Calculations on the etch step (*O)2SiF2 + CH2F2(g) → (*O)SiF3 + *OCH2F (CH2F2 breaking the Si-O back bond; once the site has reacted with 1 HF) on α-cristobalite SiO2(101) surface with 4.9 single silanols/nm² (1.63 nm² slab model) with r2SCAN+rVV10 (remark: this method missed its lab check on barriers) yield an Ea (from the adsorbed state) of 2.28 eV, a TS energy relative to isolated reactants of 1.93 eV, a ΔE‡_rev of 2.08 eV and an overall activation barrier ΔE‡ (largest uphill difference between any state and a subsequent one) of 2.28 eV.

With r2SCAN+rVV10, we obtain for the reaction SiH2Cl2(g) → SiH2Cl* + Cl* (dissociative adsorption) at two bonded surface atoms (bare Si and bare Si) on H/Si(110) surface, H-covered everywhere but the reaction site (lateral cell area of 1.25 nm²) (remark: this method missed its lab check on barriers) an Ea from the adsorbed state of 0.05 eV, an ETS relative to separated reactants of -0.34 eV, a backward reaction barrier of 1.94 eV and an Ea,overall (largest energy increase from any state to a later one) of 0.05 eV.